Relaxed structures from a DFT study of cyclo[C(CH2CH3)CH2CH2CH2CH] adsorbed on Al-terminated Ni2Al3(10-11)

They can include metastable forms and reference structures, such as a clean host or a free molecule. Learned potentials proposed many of the starting structures, and made any amorphous part.

A slab (Al60C7H12Ni30), relaxed in rev-vdW-DF2 with the first 50 atoms held:
109
Lattice="11.7163 0 0 -5.5533 10.3166 0 0 0 27.5" pbc="T T F"
Al 5.361 1.13 6
Al 1.908 3.193 6
Al -1.546 5.256 6
Al 6.716 7.32 6
Al 3.262 9.383 6
Al 2.685 0.572 6.108
Al 8.154 1.882 6.054
Al -0.769 2.635 6.108
Al 4.7 3.946 6.054
Al 7.493 4.698 6.108
Al 1.246 6.009 6.054
Al 4.039 6.762 6.108
Al -2.208 8.072 6.054
Al 0.585 8.825 6.108
Al 6.055 10.136 6.054
Ni 9.837 0.777 7.418
Ni 6.383 2.841 7.418
Ni 2.929 4.904 7.418
Ni -0.524 6.967 7.418
Ni -3.978 9.031 7.418
Ni 7.162 0.221 7.528
Ni 3.708 2.284 7.528
Ni 0.254 4.348 7.528
Ni -3.2 6.411 7.528
Ni 5.063 8.474 7.528
Al 2.598 0.427 8.839
Al -0.856 2.49 8.839
Al 7.407 4.553 8.839
Al 3.953 6.617 8.839
Al 0.499 8.68 8.839
Al 5.391 1.179 8.892
Al 8.184 1.932 8.946
Al 1.937 3.243 8.892
Al 4.73 3.995 8.946
Al -1.517 5.306 8.892
Al 1.276 6.059 8.946
Al 6.746 7.369 8.892
Al -2.178 8.122 8.946
Al 3.292 9.433 8.892
Al 6.085 10.185 8.946
Ni 7.074 0.074 10.257
Ni 3.62 2.138 10.257
Ni 0.166 4.201 10.257
Ni -3.287 6.264 10.257
Ni 4.975 8.328 10.257
Ni 0.945 1.582 10.366
Ni 9.207 3.645 10.366
Ni 5.753 5.708 10.366
Ni 2.299 7.771 10.366
Ni -1.155 9.835 10.366
Al 4.64 3.877 11.639
Al 1.19 5.943 11.64
Al 6.023 10.052 11.643
Al 2.607 0.434 11.704
Al 5.41 1.244 11.72
Al 8.107 1.792 11.651
Al -0.841 2.506 11.701
Al 7.428 4.599 11.726
Al -1.475 5.348 11.731
Al 3.954 6.641 11.715
Al -2.265 7.965 11.71
Al 1.955 3.287 11.779
Al 6.764 7.42 11.763
Al 0.54 8.739 11.78
Al 3.337 9.47 11.759
Ni 0.83 1.396 13.217
Ni 6.437 2.929 13.241
Ni 9.09 3.462 13.185
Ni 5.636 5.522 13.202
Ni -0.508 7.06 13.228
Ni 2.171 7.585 13.247
Ni -1.243 9.655 13.191
Ni 9.908 0.866 13.258
Ni 2.973 4.998 13.281
Ni -3.894 9.1 13.297
Al 2.759 0.663 14.429
Al 5.433 1.071 14.367
Al 8.027 1.651 14.449
Al -0.725 2.765 14.435
Al 4.527 3.633 14.403
Al -1.66 5.321 14.386
Al 1.018 5.715 14.388
Al 4.119 6.892 14.444
Al 6.82 7.248 14.447
Al 3.173 9.415 14.44
Al 5.868 9.785 14.392
Al 1.895 3.182 14.488
Al 7.492 4.704 14.512
Al -2.245 7.995 14.748
Al 0.524 8.724 14.73
H 0.525 6.447 16.724
C -1.621 8.264 16.657
C -0.07 8.535 16.693
H -2.556 10.265 16.691
H 5.712 0.418 16.854
H -1.847 7.327 17.199
H 1.806 7.568 17.215
C 0.722 7.37 17.319
C -2.281 9.438 17.398
C 0.08 9.844 17.515
H -3.221 9.156 17.899
H 1.003 9.851 18.119
C -1.204 9.983 18.345
H 4.157 0.702 18.67
C 0.428 7.031 18.786
H -0.635 6.798 18.946
H 1.015 6.157 19.104
H -1.155 9.351 19.247
H 0.695 7.868 19.448

A slab (Al60C7H12Ni30), relaxed in rev-vdW-DF2 with the first 50 atoms held:
109
Lattice="11.7163 0 0 -5.5533 10.3166 0 0 0 27.5" pbc="T T F"
Al 5.361 1.13 6
Al 1.908 3.193 6
Al -1.546 5.256 6
Al 6.716 7.32 6
Al 3.262 9.383 6
Al 2.685 0.572 6.108
Al 8.154 1.882 6.054
Al -0.769 2.635 6.108
Al 4.7 3.946 6.054
Al 7.493 4.698 6.108
Al 1.246 6.009 6.054
Al 4.039 6.762 6.108
Al -2.208 8.072 6.054
Al 0.585 8.825 6.108
Al 6.055 10.136 6.054
Ni 9.837 0.777 7.418
Ni 6.383 2.841 7.418
Ni 2.929 4.904 7.418
Ni -0.524 6.967 7.418
Ni -3.978 9.031 7.418
Ni 7.162 0.221 7.528
Ni 3.708 2.284 7.528
Ni 0.254 4.348 7.528
Ni -3.2 6.411 7.528
Ni 5.063 8.474 7.528
Al 2.598 0.427 8.839
Al -0.856 2.49 8.839
Al 7.407 4.553 8.839
Al 3.953 6.617 8.839
Al 0.499 8.68 8.839
Al 5.391 1.179 8.892
Al 8.184 1.932 8.946
Al 1.937 3.243 8.892
Al 4.73 3.995 8.946
Al -1.517 5.306 8.892
Al 1.276 6.059 8.946
Al 6.746 7.369 8.892
Al -2.178 8.122 8.946
Al 3.292 9.433 8.892
Al 6.085 10.185 8.946
Ni 7.074 0.074 10.257
Ni 3.62 2.138 10.257
Ni 0.166 4.201 10.257
Ni -3.287 6.264 10.257
Ni 4.975 8.328 10.257
Ni 0.945 1.582 10.366
Ni 9.207 3.645 10.366
Ni 5.753 5.708 10.366
Ni 2.299 7.771 10.366
Ni -1.155 9.835 10.366
Al 8.125 1.8 11.639
Al 1.188 5.939 11.635
Al -2.264 8.006 11.644
Al -0.844 2.498 11.707
Al 1.952 3.301 11.732
Al 4.651 3.856 11.651
Al 7.42 4.57 11.701
Al 3.977 6.663 11.729
Al 6.789 7.415 11.726
Al 0.502 8.704 11.714
Al 5.995 10.029 11.716
Al 2.635 0.481 11.777
Al 5.438 1.219 11.756
Al -1.497 5.348 11.78
Al 3.31 9.485 11.76
Ni 0.858 1.399 13.195
Ni 9.092 3.461 13.214
Ni 2.981 4.988 13.237
Ni 5.634 5.524 13.195
Ni 2.185 7.583 13.195
Ni -3.97 9.128 13.242
Ni -1.275 9.649 13.242
Ni 9.932 0.844 13.302
Ni 6.458 2.931 13.258
Ni -0.483 7.063 13.281
Al 5.299 1.152 14.437
Al 7.976 1.525 14.381
Al -0.695 2.73 14.428
Al 1.968 3.139 14.388
Al 4.564 3.697 14.447
Al 7.54 4.836 14.436
Al 1.072 5.7 14.398
Al 6.58 7.403 14.374
Al -2.438 7.783 14.397
Al 0.679 8.951 14.443
Al 3.399 9.295 14.436
Al -1.561 5.247 14.49
Al 4.022 6.747 14.52
Al 2.652 0.485 14.7
Al 6.039 10.1 14.819
C 2.099 0.21 16.63
H -2.485 8.536 16.637
C -5.003 10.244 16.762
H 9.539 0.809 16.905
H 6.619 8.033 16.855
H 0.074 2.026 17.014
H 2.332 1.15 17.167
C -2.738 9.369 17.347
C 6.647 8.906 17.543
C -0.108 1.073 17.556
C 10.113 0.94 17.838
H -1.778 9.671 17.796
H 5.74 8.817 18.161
H 9.726 1.836 18.347
C -3.765 8.826 18.345
H 9.89 0.074 18.479
H 0.43 1.199 18.52
H -3.537 7.809 18.703
H -3.812 9.49 19.225

A slab (Al60C7H12Ni30), relaxed in rev-vdW-DF2 with the first 50 atoms held:
109
Lattice="11.7163 0 0 -5.5533 10.3166 0 0 0 27.5" pbc="T T F"
Al 5.361 1.13 6
Al 1.908 3.193 6
Al -1.546 5.256 6
Al 6.716 7.32 6
Al 3.262 9.383 6
Al 2.685 0.572 6.108
Al 8.154 1.882 6.054
Al -0.769 2.635 6.108
Al 4.7 3.946 6.054
Al 7.493 4.698 6.108
Al 1.246 6.009 6.054
Al 4.039 6.762 6.108
Al -2.208 8.072 6.054
Al 0.585 8.825 6.108
Al 6.055 10.136 6.054
Ni 9.837 0.777 7.418
Ni 6.383 2.841 7.418
Ni 2.929 4.904 7.418
Ni -0.524 6.967 7.418
Ni -3.978 9.031 7.418
Ni 7.162 0.221 7.528
Ni 3.708 2.284 7.528
Ni 0.254 4.348 7.528
Ni -3.2 6.411 7.528
Ni 5.063 8.474 7.528
Al 2.598 0.427 8.839
Al -0.856 2.49 8.839
Al 7.407 4.553 8.839
Al 3.953 6.617 8.839
Al 0.499 8.68 8.839
Al 5.391 1.179 8.892
Al 8.184 1.932 8.946
Al 1.937 3.243 8.892
Al 4.73 3.995 8.946
Al -1.517 5.306 8.892
Al 1.276 6.059 8.946
Al 6.746 7.369 8.892
Al -2.178 8.122 8.946
Al 3.292 9.433 8.892
Al 6.085 10.185 8.946
Ni 7.074 0.074 10.257
Ni 3.62 2.138 10.257
Ni 0.166 4.201 10.257
Ni -3.287 6.264 10.257
Ni 4.975 8.328 10.257
Ni 0.945 1.582 10.366
Ni 9.207 3.645 10.366
Ni 5.753 5.708 10.366
Ni 2.299 7.771 10.366
Ni -1.155 9.835 10.366
Al 4.644 3.879 11.639
Al -2.239 7.995 11.64
Al 6.023 10.051 11.634
Al 2.617 0.44 11.713
Al 8.098 1.796 11.656
Al -0.823 2.534 11.73
Al 7.414 4.572 11.701
Al -1.498 5.37 11.723
Al 1.178 5.905 11.717
Al 3.946 6.618 11.692
Al 3.34 9.474 11.725
Al 5.404 1.238 11.759
Al 1.975 3.284 11.761
Al 6.772 7.405 11.785
Al 0.532 8.742 11.782
Ni 9.882 0.865 13.234
Ni 0.83 1.386 13.202
Ni 9.111 3.462 13.19
Ni 5.645 5.515 13.217
Ni -0.439 7.023 13.244
Ni 2.173 7.605 13.199
Ni -1.256 9.638 13.248
Ni 6.431 2.947 13.262
Ni 2.946 5.019 13.303
Ni -3.917 9.116 13.276
Al 2.76 0.716 14.437
Al 5.436 1.067 14.439
Al 1.768 3.266 14.437
Al 4.466 3.602 14.376
Al 7.602 4.812 14.43
Al -1.382 5.172 14.368
Al 4.102 6.905 14.387
Al -2.361 7.726 14.378
Al 3.141 9.438 14.37
Al 5.843 9.812 14.389
Al 8.02 1.682 14.463
Al -0.775 2.605 14.528
Al 6.723 7.298 14.498
Al 0.512 8.728 14.739
Al 1.231 5.968 14.833
H -1.754 8.129 16.511
H 3.269 7.41 16.634
C 0.492 8.041 16.668
H 3.387 4.827 16.848
H -1.558 5.798 16.778
C 1.22 6.658 16.788
C -0.937 7.84 17.229
C 2.641 6.822 17.342
H 1.023 8.786 17.291
C -1.072 6.355 17.606
H 0.439 4.765 17.683
C 3.361 5.523 17.704
C 0.359 5.86 17.793
H 4.399 5.715 18.016
H -1.12 8.495 18.096
H 2.59 7.468 18.246
H 2.853 5.001 18.528
H -1.708 6.193 18.49
H 0.693 6.108 18.822

A slab (Al60C7H12Ni30), relaxed in rev-vdW-DF2 with the first 50 atoms held:
109
Lattice="11.7163 0 0 -5.5533 10.3166 0 0 0 27.5" pbc="T T F"
Al 5.361 1.13 6
Al 1.908 3.193 6
Al -1.546 5.256 6
Al 6.716 7.32 6
Al 3.262 9.383 6
Al 2.685 0.572 6.108
Al 8.154 1.882 6.054
Al -0.769 2.635 6.108
Al 4.7 3.946 6.054
Al 7.493 4.698 6.108
Al 1.246 6.009 6.054
Al 4.039 6.762 6.108
Al -2.208 8.072 6.054
Al 0.585 8.825 6.108
Al 6.055 10.136 6.054
Ni 9.837 0.777 7.418
Ni 6.383 2.841 7.418
Ni 2.929 4.904 7.418
Ni -0.524 6.967 7.418
Ni -3.978 9.031 7.418
Ni 7.162 0.221 7.528
Ni 3.708 2.284 7.528
Ni 0.254 4.348 7.528
Ni -3.2 6.411 7.528
Ni 5.063 8.474 7.528
Al 2.598 0.427 8.839
Al -0.856 2.49 8.839
Al 7.407 4.553 8.839
Al 3.953 6.617 8.839
Al 0.499 8.68 8.839
Al 5.391 1.179 8.892
Al 8.184 1.932 8.946
Al 1.937 3.243 8.892
Al 4.73 3.995 8.946
Al -1.517 5.306 8.892
Al 1.276 6.059 8.946
Al 6.746 7.369 8.892
Al -2.178 8.122 8.946
Al 3.292 9.433 8.892
Al 6.085 10.185 8.946
Ni 7.074 0.074 10.257
Ni 3.62 2.138 10.257
Ni 0.166 4.201 10.257
Ni -3.287 6.264 10.257
Ni 4.975 8.328 10.257
Ni 0.945 1.582 10.366
Ni 9.207 3.645 10.366
Ni 5.753 5.708 10.366
Ni 2.299 7.771 10.366
Ni -1.155 9.835 10.366
Al 8.094 1.814 11.634
Al 4.648 3.882 11.64
Al -2.24 7.991 11.639
Al 2.611 0.443 11.701
Al -0.833 2.539 11.73
Al 1.985 3.29 11.723
Al 7.409 4.577 11.713
Al 1.187 5.9 11.718
Al 0.503 8.675 11.692
Al 3.305 9.495 11.724
Al 6.006 10.045 11.656
Al 5.41 1.219 11.785
Al -1.499 5.358 11.761
Al 3.992 6.676 11.782
Al 6.792 7.409 11.758
Ni 9.893 0.859 13.234
Ni 0.83 1.411 13.19
Ni 9.089 3.451 13.202
Ni 2.938 5.006 13.244
Ni 5.628 5.525 13.248
Ni 2.213 7.582 13.199
Ni -1.273 9.648 13.217
Ni 6.43 2.935 13.276
Ni -0.431 7.037 13.303
Ni -3.907 9.123 13.262
Al 2.734 0.722 14.43
Al 7.97 1.543 14.389
Al 1.754 3.299 14.368
Al 4.468 3.647 14.378
Al 7.585 4.833 14.437
Al -1.415 5.169 14.438
Al 6.626 7.356 14.439
Al -2.399 7.704 14.376
Al 0.682 8.949 14.387
Al 3.368 9.303 14.369
Al 5.34 1.126 14.498
Al -0.793 2.616 14.528
Al 5.942 9.923 14.463
Al 3.989 6.652 14.739
Al 1.218 5.977 14.834
H 4.535 4.375 16.513
H 1.528 8.46 16.634
C 3.395 6.311 16.668
H 2.389 3.445 16.782
C 1.833 6.298 16.789
H -0.805 7.346 16.845
C 3.894 4.958 17.23
H 3.8 7.133 17.29
C 1.305 7.629 17.342
C 2.65 4.137 17.609
H 0.535 4.715 17.686
C -0.18 7.651 17.702
C 1.537 5.163 17.795
H -0.5 8.657 18.013
H 4.558 5.108 18.097
H 1.898 7.89 18.247
H 2.809 3.5 18.494
H -0.401 6.957 18.526
H 1.597 5.576 18.824
